Simulation summary

r²SCAN run on In3Sn4 [I4/mmm] finished: interband ε2 at 3 eV = 6.0, interband ε2 at 5 eV = 1.3
r²SCAN run on ScNiRhAl [F-43m] finished: interband ε2 at 3 eV = 11, interband ε2 at 5 eV = 12
r²SCAN run on CaY₅Ru₄ [P4/mmm] finished: interband ε2 at 0.5 eV = 70, interband ε2 at 0.75 eV = 34, interband ε2 at 1 eV = 21, interband ε2 at 1.25 eV = 18, interband ε2 at 1.5 eV = 14, interband ε2 at 2 eV = 12
r²SCAN run on Au₄ZnIn₂Sn₃ [P3m1] finished: interband ε2 at 0.5 eV = 75, interband ε2 at 0.75 eV = 55, interband ε2 at 1 eV = 53, interband ε2 at 1.25 eV = 51, interband ε2 at 1.5 eV = 43, interband ε2 at 2 eV = 26
r²SCAN run on Y₂Ni₂Rh₅Zn [P4/mbm] finished: interband ε2 at 3 eV = 12, interband ε2 at 5 eV = 7.6
r²SCAN run on AlTi7N8 [Fm-3m] finished: interband ε2 at 3 eV = 2.8, interband ε2 at 5 eV = 5.6
r2SCAN+rVV10 run on Pb2As2Po5 [P-3m1] finished: interband ε2 at 3 eV = 6.7, interband ε2 at 5 eV = 1.7
r²SCAN run on Ba₂AgIn₄Sn₃ [P-4m2] finished: interband ε2 at 3 eV = 14, interband ε2 at 5 eV = 4.4
r²SCAN run on Zr₄Rh₃Pd [Pm] finished: interband ε2 at 3 eV = 18, interband ε2 at 5 eV = 13
r²SCAN run on ZrNi₂Al₅ [I4/mmm] finished: interband ε2 at 0.5 eV = 32, interband ε2 at 0.75 eV = 32, interband ε2 at 1 eV = 30, interband ε2 at 1.25 eV = 26, interband ε2 at 1.5 eV = 22, interband ε2 at 2 eV = 19
r²SCAN run on TmFe₂B₂ [I4/mmm] finished: interband ε2 at 3 eV = 14, interband ε2 at 5 eV = 7.4
r²SCAN run on MgPt₅Zn₂ [I4/mmm] finished: interband ε2 at 3 eV = 12, interband ε2 at 5 eV = 5.9